{"formula": "Sc3K3Te5Se", "sg": "Cm", "xc": "TM", "formation energy from the elements [eV atom⁻¹]": -1.4}
{"formula": "AgRuGa", "sg": "Pmmm", "xc": "HSE06", "formation energy from the elements [eV atom⁻¹]": 0.1}
{"formula": "InGa2AlP4", "sg": "I-4", "xc": "PET-OMat-S (machine-learned potential)", "formation energy from the elements [eV atom⁻¹]": -0.4}
{"formula": "CdMg5Se6", "sg": "Cm", "xc": "optB88-vdW", "remark": "doubtful: it includes the strain energy of another functional's geometry", "formation energy from the elements [eV atom⁻¹]": -1.2}
{"formula": "TaLuS4", "sg": "C2/c", "xc": "rVV10", "remark": "doubtful: it includes the strain energy of another functional's geometry", "formation energy from the elements [eV atom⁻¹]": -1.4}
{"formula": "ScYN2", "sg": "Pmmn", "xc": "rSCAN", "remark": "doubtful: it includes the strain energy of another functional's geometry", "formation energy from the elements [eV atom⁻¹]": -2.1}
{"formula": "InPbAgS3", "sg": "Cm", "xc": "MS2", "remark": "doubtful: it includes the strain energy of another functional's geometry", "formation energy from the elements [eV atom⁻¹]": -0.4}
{"formula": "Bi4Te3O4", "sg": "Amm2", "xc": "HSE06", "formation energy from the elements [eV atom⁻¹]": -0.6}